Calculated properties

r2SCAN+rVV10 gives ThO₂ (111) with a Zr₂Ni (110) overlayer (remark: this method failed a lab check: work of separation) an interfacial work of separation of 1.65 J/m^2.
r2SCAN+rVV10 predicts that ZrTe (10-10) with a TiAlN₂ (001) [rock salt (100)] overlayer has an interfacial work of separation of 1.11 J/m^2, a d_min (film–substrate) of 2.94 Å and a contact potential V_c of -2.74 eV.
r2SCAN+rVV10 gives InSe (0001) (P-6m2) with a SrZnO₂ (001) overlayer an interfacial work of separation of 0.46 J/m^2, a d_min (film–substrate) of 2.95 Å and an interfacial dipole shift of 0.02 eV.
r2SCAN+rVV10 gives BP (110) with a Li₂AgSb (110) overlayer an interfacial work of separation of 1.16 J/m^2, a d_min (film–substrate) of 2.39 Å and an interfacial dipole shift of -1.12 eV.